monoclinic ZrCaAsPO₈ (Cm, #8) by GGA-PBEsol -> volume 13.7 Å^3/atom
rhombohedral Al₃Cu (R3̄m, #166) by MACE-MPA-0 (machine-learned potential) -> volume 15.1 Å^3/atom
hexagonal NiFe₂Mn (P6̄m2, #187) by GGA-PBEsol (remark: doubtful) -> volume 10.1 Å^3/atom
NaCd4P3 (R-3m) by GGA-PBEsol -> volume 22.1 Å^3/atom
Mo2Ru5Cu (Amm2) by r2SCAN meta-GGA -> volume 13.7 Å^3/atom
tetragonal LaMgSi₂ (I4₁/amd, #141) by r2SCAN meta-GGA -> volume 21.7 Å^3/atom
monoclinic GaIn₃Te₃Se (Pm, #6) by MACE-MPA-0+D3(BJ) (machine-learned potential) -> volume 32.5 Å^3/atom
SrAu2ZnSn (I-4m2) by r2SCAN meta-GGA -> volume 23.3 Å^3/atom
cubic Mn₄GeS₈ (F4̄3m, #216) by r2SCAN meta-GGA -> volume 19.1 Å^3/atom
tetragonal AcSrO₂I (I4mm, #107) by HSE06 hybrid DFT -> volume 26.0 Å^3/atom
PbGe4S2Te3 (Cm) by GGA-PBEsol -> volume 24.7 Å^3/atom
monoclinic Pb₂SnCd₃As₃Sb₃ (Cm, #8) by r2SCAN meta-GGA -> volume 32.5 Å^3/atom
tetragonal AlGaHf (P4/nmm, #129) by MACE-MPA-0 (machine-learned potential) -> volume 17.4 Å^3/atom
Sc4NS (C2/m) by r2SCAN meta-GGA -> volume 18.4 Å^3/atom
BaMgBi2O5 (Immm) by GGA-PBEsol -> volume 14.7 Å^3/atom
orthorhombic InTi₃ (Cmcm, #63) by GGA-PBEsol -> volume 17.4 Å^3/atom